With DFT-r2SCAN, we obtain for Ti9In2Pd16 [C2/m] (far pair) a closest separation of the In atom pair of 4.571 Å. With DFT-PBEsol, we obtain for RuNi3InSi7 [Amm2] (middle pair) a closest separation of the In atom pair of 3.663 Å.